DFT results

| Formula | Space group | System | Functional | Remark | Result |
|---|---|---|---|---|---|
| CH3CH(CH3)O adsorbed on Al-terminated γ-TiAl(110) | - | - | rev-vdW-DF2 | - | adsorbate net charge from Bader charge analysis -0.98 e; Δφ on adsorption at 1.37 nm² per adsorbate -0.48 eV; largest harmonic frequency of the adsorbed species 3018 cm⁻¹ |
| Si$_2$N$_2$O (amorphous) | - | reaction Si-O + HCl → Si-Cl + H-O of one molecule with one Si-O bond, at one 1.63 Å bond picked for a low transition state and for a low product, with the attacked Si bonded to 3 O and 1 N, and the leaving O to 2 Si at an angle of 120° to the bond, before the molecule comes | r2SCAN+rVV10 | a learned potential made the glass | Bader effective charge of the Si being attacked 3.19 e; atoms-in-molecules (AIM) net charge of the leaving oxygen -1.62 e |
| hexagonal ZrP | P63/mmc | r2SCAN structure | r2SCAN + SOC + Boltzmann transport with a constant mean free path | the same calculation in r2SCAN missed its lab check | ordinary Hall coefficient R$_0$ at 295 K in a weak field parallel to a (negative for electron-like carriers) -13.6 ×10⁻¹⁰ m³/C; low-field ordinary Hall coefficient R$_H$ at 295 K for B ∥ c -4.88 ×10⁻¹⁰ m³/C; directionally averaged low-field Hall coefficient R$_0$ at T = 295 K -10.7 ×10⁻¹⁰ m³/C |
| the gas-phase reaction GaH2(CF3) → GaH + CHF3 | - | - | transition-state theory on ωB97M(2)//PBE0-D3(BJ) | not checked against measurements | base-10 logarithm of the high-pressure limiting rate constant (in s⁻¹) at 200 °C -15.5; base-10 logarithm of the high-pressure limiting rate constant (in s⁻¹) at 300 °C -10.4; base-10 logarithm of the high-pressure limiting rate constant (in s⁻¹) at 400 °C -6.8 |